DFT results

Crystal	Space group	Case	Functional	Remark	Result
NbVW2	Cmmm	-	r²SCAN+rVV10	-	V/N 15.6 A^3/atom
SrIrRhB2	I-4m2	-	HSE12s	without LO-TO splitting	highest-frequency Γ mode without LO–TO splitting 575 cm-1
RuZn6	Fm-3m	-	PET-MAD-S 1.6 (machine-learned potential)	-	ΔEf -0.20 eV/atom
In5GaP5As	Pmm2	-	PBEsol+D3(BJ)	-	computed band gap Eg 0.37 eV
HfZr4Cu	P4/mmm	on the lattice of HfZr4Ag	v2-sregTM	-	DOS near EF (about ±0.2 eV) 1.202 states/eV per atom
Zn5Se4Te	Imm2	-	r2SCAN	-	V/N 23.8 A^3/atom
RuIrGa2	P4/mmm	-	PBEsol	-	DOS near EF (about ±0.2 eV) 0.455 states/eV per atom; Fermi-surface average of vF 5.284 10⁵ m/s; GH 103.4 GPa; VRH Young's modulus 270.9 GPa; elastic modulus C11 374.9 GPa; elastic modulus C12 168.4 GPa
InSiTe3	C2/m	-	r²SCAN+rVV10	-	lattice parameter a 7.066 Å; b 12.25 Å; cell length c 7.674 Å; volumetric mass density 5.516 g/cm3; average nearest-neighbor distance ⟨dNN⟩ 2.568 Å; β (conventional cell) 107.6 deg
SnGeSeTe	P2_1/m	-1% uniaxial strain along [010]	rVV10	-	E_strained − E_unstrained 0.389 meV atom⁻¹; uniaxial stress (+ tensile, − compressive) -0.427 GPa
KBO2	C2/m	-	PBEsol	-	mean bond length at the K site for 2-fold coordination 2.752 Å
AuPd2In3	P4/mmm	-	r2SCAN	-	volumetric mass density 11.42 g/cm3; average nearest-neighbor distance ⟨dNN⟩ 2.858 Å; lattice parameter a 3.324 Å; cell length c 9.928 Å; average of the 8 shortest interatomic distances from the Au site 2.941 Å
SrPd2Sn2	I4/mmm	-	PBEsol	-	DOS near EF (about ±0.2 eV) 0.542 states/eV per atom; intraband plasma frequency ωp (isotropic average) 5.407 eV; basal-plane Drude plasma energy ħω_p 5.308 eV; Drude plasma frequency for light polarized along c 5.600 eV; bulk resistivity × MFP, directional mean 12.19 10⁻¹⁶ Ω m²; ρλ figure of merit for basal-plane transport 11.93 10⁻¹⁶ Ω m²
HfNbTa2C4	P2/m	-	optB86b-vdW	-	ΔEf -0.78 eV/atom
NbIrSi	F-43m	-	PBEsol	-	ν (Hill average) 0.323; polycrystalline longitudinal elastic wave velocity vl 5.766 km/s; polycrystalline shear wave velocity 2.946 km/s; Debye temperature from elastic constants 381.8 K
Ba2MgS2Br2	I4/mmm	-1% biaxial strain in the (100) plane	PBEsol	-	total (electronic + ionic) dielectric constant 13.7
ZnPb2Se3	P-3m1	-	rMS-RPBEl	-	DOS near EF (about ±0.2 eV) 0.015 states/eV per atom